Calculated properties

4H-SiC, silicon-site magnesium paired with a carbon interstitial, on the quasi-cubic site of Si, net spin 1 μB at charge +1 and 0 μB at charge 0, in a metastable form at charge +1; DFT-HSE06 (remark: such values missed their lab check); Franck–Condon energy E$_{FC}$ in final charge state +1, from the ground-state geometry of initial charge state 0: 0.29 eV; Huang–Rhys S of the final charge state +1 after a vertical transition at the geometry of charge state 0: 4.6; effective phonon energy at charge +1, +1/0 configuration coordinate: 52 meV; Franck–Condon energy E$_{FC}$ in final charge state 0, from the ground-state geometry of initial charge state +1: 0.37 eV; Huang–Rhys S of the final charge state 0 after a vertical transition at the geometry of charge state +1: 5.5; effective phonon energy at charge 0, +1/0 configuration coordinate: 59 meV
θ-Al$_{2}$O$_{3}$ (C2/m), oxygen-site nitrogen, on the O site with 3 Al neighbours at a mean 1.83 Å, net spin 0 μB at charge +3 and 1 μB at charge +2; DFT-r2SCAN (remark: it has rearranged away from the named sites; the same atoms are lower as another defect; one charge would lose its carrier to a band; such values missed their lab check); Franck–Condon energy E$_{FC}$ in final charge state +2, from the ground-state geometry of initial charge state +3: 5.05 eV
beta-Ga$_{2}$O$_{3}$, gallium-site osmium, on the Ga site with 6 O neighbours at a mean 2.00 Å, net spin 2 μB at charge +1 and 1 μB at charge 0; DFT-HSE06 (remark: such values missed their lab check); Franck–Condon energy E$_{FC}$ in final charge state +1, from the ground-state geometry of initial charge state 0: 0.81 eV; Huang–Rhys S of the final charge state +1 after a vertical transition at the geometry of charge state 0: 14; effective phonon energy at charge +1, +1/0 configuration coordinate: 53 meV; Franck–Condon energy E$_{FC}$ in final charge state 0, from the ground-state geometry of initial charge state +1: 0.80 eV; Huang–Rhys S of the final charge state 0 after a vertical transition at the geometry of charge state +1: 13; effective phonon energy at charge 0, +1/0 configuration coordinate: 51 meV
cubic BN, boron-site titanium, net spin 0 μB at charge +1 and 1 μB at charge 0; DFT-HSE06 (remark: such values missed their lab check); Franck–Condon energy E$_{FC}$ in final charge state +1, from the ground-state geometry of initial charge state 0: 0.51 eV; Huang–Rhys S of the final charge state +1 after a vertical transition at the geometry of charge state 0: 4.2; effective phonon energy at charge +1, +1/0 configuration coordinate: 110 meV; Franck–Condon energy E$_{FC}$ in final charge state 0, from the ground-state geometry of initial charge state +1: 0.53 eV; Huang–Rhys S of the final charge state 0 after a vertical transition at the geometry of charge state +1: 4.3; effective phonon energy at charge 0, +1/0 configuration coordinate: 112 meV
zinc-blende GaAs (F$\bar{4}$3m), arsenic-site carbon paired with a gallium vacancy, net spin 1 μB at charge -1 and 2 μB at charge -2, in a metastable form at charge -1; DD-r2SCAN (remark: may be a broken-symmetry spin state; the pair isn't bound at some charges; from an extrapolated curve; such values missed their lab check); Franck–Condon energy E$_{FC}$ in final charge state -1, from the ground-state geometry of initial charge state -2: 0.12 eV; Huang–Rhys S of the final charge state -1 after a vertical transition at the geometry of charge state -2: 12
rutile GeO2 (P42/mnm), vacancy of Ge, net spin 2 μB at charge -2 and 1 μB at charge -3; DFT-HSE06 (remark: such values missed their lab check); Franck–Condon energy E$_{FC}$ in final charge state -2, from the ground-state geometry of initial charge state -3: 1.05 eV; Huang–Rhys S of the final charge state -2 after a vertical transition at the geometry of charge state -3: 22; effective phonon energy at charge -2, -2/-3 configuration coordinate: 40 meV; Franck–Condon energy E$_{FC}$ in final charge state -3, from the ground-state geometry of initial charge state -2: 1.42 eV; Huang–Rhys S of the final charge state -3 after a vertical transition at the geometry of charge state -2: 27; effective phonon energy at charge -3, -2/-3 configuration coordinate: 46 meV
MgO (Fm-3m), vanadium (V, which isn't a vacancy) on Mg's site, net spin 2 μB at charge +1 and 3 μB at charge 0; DFT-r2SCAN (remark: such values missed their lab check); Franck–Condon energy E$_{FC}$ in final charge state +1, from the ground-state geometry of initial charge state 0: 1.22 eV; Huang–Rhys S of the final charge state +1 after a vertical transition at the geometry of charge state 0: 15; effective phonon energy at charge +1, +1/0 configuration coordinate: 77 meV; Franck–Condon energy E$_{FC}$ in final charge state 0, from the ground-state geometry of initial charge state +1: 1.28 eV; Huang–Rhys S of the final charge state 0 after a vertical transition at the geometry of charge state +1: 16; effective phonon energy at charge 0, +1/0 configuration coordinate: 76 meV
alpha-GaN, gallium-site manganese paired with hydrogen in an interstitial position, net spin 4 μB at charge +1 and 5 μB at charge 0; DFT-r2SCAN (remark: such values missed their lab check); Franck–Condon energy E$_{FC}$ in final charge state +1, from the ground-state geometry of initial charge state 0: 0.59 eV; Huang–Rhys S of the final charge state +1 after a vertical transition at the geometry of charge state 0: 13; effective phonon energy at charge +1, +1/0 configuration coordinate: 40 meV; Franck–Condon energy E$_{FC}$ in final charge state 0, from the ground-state geometry of initial charge state +1: 0.66 eV; Huang–Rhys S of the final charge state 0 after a vertical transition at the geometry of charge state +1: 14; effective phonon energy at charge 0, +1/0 configuration coordinate: 41 meV
wurtzite AlN, aluminum-site gallium paired with an aluminum vacancy, net spin 3 μB at charge 0 and 2 μB at charge -1; HISS (remark: such values missed their lab check); Franck–Condon energy E$_{FC}$ in final charge state 0, from the ground-state geometry of initial charge state -1: 0.81 eV; Huang–Rhys S of the final charge state 0 after a vertical transition at the geometry of charge state -1: 12; effective phonon energy at charge 0, 0/-1 configuration coordinate: 58 meV; Franck–Condon energy E$_{FC}$ in final charge state -1, from the ground-state geometry of initial charge state 0: 0.84 eV; Huang–Rhys S of the final charge state -1 after a vertical transition at the geometry of charge state 0: 12; effective phonon energy at charge -1, 0/-1 configuration coordinate: 61 meV
diamond-cubic Ge (Fd-3m), C on Ge's site next to P on Ge's site, net spin 0 μB at charge +1 and 1 μB at charge 0; DFT-HSE06 (remark: a lower electronic state was found; the pair isn't bound at some charges; from an extrapolated curve; such values missed their lab check); Franck–Condon energy E$_{FC}$ in final charge state 0, from the ground-state geometry of initial charge state +1: 0.57 eV
c-Si, aluminum substitutional paired with carbon in an interstitial position, net spin 0 μB at charge +1 and 1 μB at charge 0, in a metastable form at charge +1; DFT-HSE06 (remark: the same atoms are lower as another defect; one charge would lose its carrier to a band; such values missed their lab check); Franck–Condon energy E$_{FC}$ in final charge state +1, from the ground-state geometry of initial charge state 0: 0.07 eV; Huang–Rhys S of the final charge state +1 after a vertical transition at the geometry of charge state 0: 3.9; effective phonon energy at charge +1, +1/0 configuration coordinate: 18 meV; Franck–Condon energy E$_{FC}$ in final charge state 0, from the ground-state geometry of initial charge state +1: 0.09 eV; Huang–Rhys S of the final charge state 0 after a vertical transition at the geometry of charge state +1: 4.5; effective phonon energy at charge 0, +1/0 configuration coordinate: 20 meV
rutile SnO$_{2}$ (P4$_{2}$/mnm), oxygen-site carbon, net spin 1 μB at charge +5 and 0 μB at charge +4, in a metastable form at charge +5; HISS (remark: it has rearranged away from the named sites; one charge is never the lowest (negative U); the same atoms are lower as another defect; a lower electronic state was found; an unsure charge correction; such values missed their lab check); Franck–Condon energy E$_{FC}$ in final charge state +5, from the ground-state geometry of initial charge state +4: 2.04 eV; Huang–Rhys S of the final charge state +5 after a vertical transition at the geometry of charge state +4: 74; effective phonon energy at charge +5, +5/+4 configuration coordinate: 25 meV; Franck–Condon energy E$_{FC}$ in final charge state +4, from the ground-state geometry of initial charge state +5: 1.71 eV; Huang–Rhys S of the final charge state +4 after a vertical transition at the geometry of charge state +5: 47; effective phonon energy at charge +4, +5/+4 configuration coordinate: 33 meV